Simulation summary

| Crystal | Symmetry | System | Functional | Remark | Relative energy taking the R-3 atomic ordering with 67% unlike-species pairs as zero [meV per atom] |
|---|---|---|---|---|---|
| Sc2InGaO6 | R3 | R3 order with 33% unlike pairs | r²SCAN | - | -2.607 |
| Ag2TeCl6 | R-3 | R3 order with 67% unlike pairs | HSE06+D3(BJ) | doubtful: it includes the strain energy of another functional's geometry | -0.081 |
| BaGa2GeO6 | R3 | R3 order with 67% unlike pairs | RPA@r2SCAN | - | 5.520 |
| BaAl2TiO6 | R-3 | R-3 order with 33% unlike pairs | r²SCAN | - | 64.25 |